With PBEsol on rescaled r²SCAN geometries, we obtain for a free-standing 1.13 nm thick (110) film of molybdenum disilicide (I4/mmm) (5 atomic layers thick, top surface covered by an ordered chlorine overlayer at 5.6 atoms nm⁻², T = 300 K, current ∥ [1-1-1]) (remark: not checked against measurements) a ballistic-limit G/W (chemical potential shift Δμ = -0.2 eV) of 5.72 G₀/nm, a ballistic-limit G/W (chemical potential shift Δμ = -0.1 eV) of 5.39 G₀/nm, a ballistic-limit G/W (chemical potential shift Δμ = +0.1 eV) of 5.71 G₀/nm and a ballistic-limit G/W (chemical potential shift Δμ = +0.2 eV) of 5.28 G₀/nm.
Calculations on a free-standing 0.63 nm thick (110) film of platinum dialuminide (Fm-3m) (3-layer slab at 300 K, current in the [001] direction) with RPBE on rescaled r²SCAN geometries (remark: not checked against measurements) yield a ballistic-limit G/W (chemical potential shift Δμ = -0.2 eV) of 5.38 G₀/nm, a ballistic-limit G/W (chemical potential shift Δμ = -0.1 eV) of 6.53 G₀/nm, a ballistic-limit G/W (chemical potential shift Δμ = +0.1 eV) of 6.40 G₀/nm and a ballistic-limit G/W (chemical potential shift Δμ = +0.2 eV) of 5.51 G₀/nm.
With PBEsol + non-self-consistent spin-orbit coupling on rescaled r²SCAN geometries, we obtain for a free-standing 1.74 nm thick (110) film of TaC (Fm-3m) (11 atomic layers, 300 K, current along [001]) (remark: not checked against measurements) a ballistic-limit G/W (chemical potential shift Δμ = -0.2 eV) of 17.2 G₀/nm, a ballistic-limit G/W (chemical potential shift Δμ = -0.1 eV) of 17.6 G₀/nm, a ballistic-limit G/W (chemical potential shift Δμ = +0.1 eV) of 18.0 G₀/nm and a ballistic-limit G/W (chemical potential shift Δμ = +0.2 eV) of 18.9 G₀/nm.
Calculations on a free-standing 1.14 nm thick (001) film of tantalum phosphide (I4<sub>1</sub>md) (8 atomic layers thick, inequivalent surfaces, Ta-terminated top covered by an ordered nitrogen overlayer at 9 atoms nm⁻², T = 300 K, current ∥ the more conductive in-plane ⟨100⟩ axis) with PBEsol on rescaled r²SCAN geometries (remark: not checked against measurements) yield a ballistic conductance normalised to width of 6.18 G₀/nm, a ballistic conductance per unit cross-sectional area of 0.423 ×10¹⁵ S/m², a ballistic conductance per unit area relative to bulk of 8.29 and a fraction of bulk conductivity at the same constant scattering time of 6.29.
Calculations on a free-standing 1.31 nm thick (110) film of Ru<sub>2</sub>Al<sub>3</sub> (I4/mmm) (6-layer slab at 300 K, current in the [1-1-1] direction) with PBEsol on rescaled r²SCAN geometries (remark: not checked against measurements) yield a ballistic-limit G/W (chemical potential shift Δμ = -0.2 eV) of 5.92 G₀/nm, a ballistic-limit G/W (chemical potential shift Δμ = -0.1 eV) of 5.94 G₀/nm, a ballistic-limit G/W (chemical potential shift Δμ = +0.1 eV) of 6.47 G₀/nm and a ballistic-limit G/W (chemical potential shift Δμ = +0.2 eV) of 5.56 G₀/nm.
Calculations on a free-standing 1.66 nm thick (101) film of iridium monosilicide (Pnma) (24-atomic-layer slab, both surfaces Ir-terminated, unrelaxed spacing of 0.21 Å to the subsurface Si layer, T = 300 K, transport along [010]) with r2SCAN (remark: not checked against measurements; magnetic here, unlike the bulk, perhaps spuriously; functionals differ widely on its moments) yield a ballistic-limit G/W (chemical potential shift Δμ = -0.2 eV) of 11.4 G₀/nm, a ballistic-limit G/W (chemical potential shift Δμ = -0.1 eV) of 12.9 G₀/nm, a ballistic-limit G/W (chemical potential shift Δμ = +0.1 eV) of 12.7 G₀/nm and a ballistic-limit G/W (chemical potential shift Δμ = +0.2 eV) of 12.8 G₀/nm.
With PBEsol on rescaled r²SCAN geometries, we obtain for a free-standing 1.1 nm thick (100) film of copper dialuminide (I4/mcm) (11 atomic layers, Al termination on both faces, as-cut d<sub>12</sub> = 1.09 Å to the subsurface Al layer, ordered N overlayer on the top face, coverage 3.5 atoms nm⁻², T = 300 K, I ∥ [001]) (remark: not checked against measurements; partly reconstructed from the ideal cut) a ballistic conductance normalised to width of 9.23 G₀/nm, a ballistic conductance per unit cross-sectional area of 0.649 ×10¹⁵ S/m², a ballistic conductance per unit area relative to bulk of 0.568, a fraction of bulk conductivity at the same constant scattering time of 0.299 and a ballistic conductance normalised by that of the bare film for the same transport direction of 0.641.
With PBEsol on rescaled r²SCAN geometries, we obtain for a free-standing 1.07 nm thick (001) film of titanium disilicide (Fddd) (a < b < c setting, 5 atomic layers thick, ordered Cl adlayer on the top surface at 5.1 atoms/nm², T = 300 K, transport along [100]) (remark: not checked against measurements) a ballistic-limit G/W (chemical potential shift Δμ = -0.2 eV) of 6.91 G₀/nm, a ballistic-limit G/W (chemical potential shift Δμ = -0.1 eV) of 6.02 G₀/nm, a ballistic-limit G/W (chemical potential shift Δμ = +0.1 eV) of 5.58 G₀/nm and a ballistic-limit G/W (chemical potential shift Δμ = +0.2 eV) of 6.60 G₀/nm.
With PBEsol on rescaled r²SCAN geometries, we obtain for a free-standing 0.71 nm thick (0001) film of WC (P-6m2) (5 atomic layers, both faces W-terminated, with 6.8 Cl atoms/nm² adsorbed in an ordered layer on the top face, 300 K, current along [1-100]) (remark: not checked against measurements; the adsorbed atoms are so close that they probably repel and overlap) a ballistic-limit G/W (chemical potential shift Δμ = -0.2 eV) of 4.58 G₀/nm, a ballistic-limit G/W (chemical potential shift Δμ = -0.1 eV) of 5.07 G₀/nm, a ballistic-limit G/W (chemical potential shift Δμ = +0.1 eV) of 5.43 G₀/nm and a ballistic-limit G/W (chemical potential shift Δμ = +0.2 eV) of 5.45 G₀/nm.
With PBEsol on rescaled r²SCAN geometries, we obtain for a free-standing 1.13 nm thick (110) film of ZrN (Fm-3m) (7 atomic layers, 300 K, current along [1-10]) (remark: not checked against measurements) a ballistic-limit G/W (chemical potential shift Δμ = -0.2 eV) of 10.2 G₀/nm, a ballistic-limit G/W (chemical potential shift Δμ = -0.1 eV) of 11.1 G₀/nm, a ballistic-limit G/W (chemical potential shift Δμ = +0.1 eV) of 12.2 G₀/nm and a ballistic-limit G/W (chemical potential shift Δμ = +0.2 eV) of 12.1 G₀/nm.
With PBEsol on rescaled r²SCAN geometries, we obtain for a free-standing 1.09 nm thick (112) film of niobium phosphide (I4<sub>1</sub>md) (10 atomic layers thick, different top and bottom surfaces, ordered adsorption of N (3.4 atoms/nm²) on the Nb-terminated top only, conduction along [1-10] at 300 K) (remark: not checked against measurements; functionals differ widely on its moments; very sensitive to the Fermi level) a ballistic-limit G/W (chemical potential shift Δμ = -0.2 eV) of 1.60 G₀/nm, a ballistic-limit G/W (chemical potential shift Δμ = -0.1 eV) of 1.94 G₀/nm, a ballistic-limit G/W (chemical potential shift Δμ = +0.1 eV) of 3.10 G₀/nm and a ballistic-limit G/W (chemical potential shift Δμ = +0.2 eV) of 3.02 G₀/nm.
With RPBE on rescaled r²SCAN geometries, we obtain for a free-standing 1.19 nm thick (111) film of elemental silver (Fm-3m) (5 atomic layers thick, top surface covered by an ordered oxygen overlayer at 6.9 atoms nm⁻², T = 300 K, current ∥ [10-1]) (remark: not checked against measurements) a ballistic-limit G/W (chemical potential shift Δμ = -0.2 eV) of 8.11 G₀/nm, a ballistic-limit G/W (chemical potential shift Δμ = -0.1 eV) of 8.67 G₀/nm, a ballistic-limit G/W (chemical potential shift Δμ = +0.1 eV) of 9.68 G₀/nm and a ballistic-limit G/W (chemical potential shift Δμ = +0.2 eV) of 9.85 G₀/nm.